* amorphous hydrogenated carbon (a-C:H) containing 36 at.% hydrogen (C96H54 model), reaction C=C + HCl → C(Cl)-CH of one molecule with one C=C bond, at one 1.34 Å bond picked for a low transition state, with the attacked C bonded to 3 C, and the double bond's other C to 1 H and 2 C at angles of 119° and 126° to the bond: r2SCAN+rVV10 (remark: the glass is a bond-switching model) zero-point correction to the energy of the molecule beside the bond before it reacts (relative to the free gas and the empty glass) 0.05 eV, zero-point correction to the reaction energy (from the free gas and the empty glass) 0.17 eV